Simulation summary

compound  space group  system  functional  density of electronic states g(E) within roughly 0.4 eV on either side of the Fermi level [states/eV per atom]
Hf3CdC2  P63/mmc  +2.4% biaxial strain in the (11-20) plane  SCAN+rVV10  0.353
NbTiW4CN5  Pm  -  HSE  0.250
SnPt4Te10  C2/m  at 3 gigapascals  v2-sregTM  0.369
Al3In3P2N3Sb  Pmm2  -  MVS  0.198